Simulation summary

* Ti6SeO5 in P-62m, no. 189: CHGNet 0.3.0 (machine-learned potential) volume 11.1 Å³/atom
* MgTiZnGa in Pmmm: mBEEF volume 16.0 Å³/atom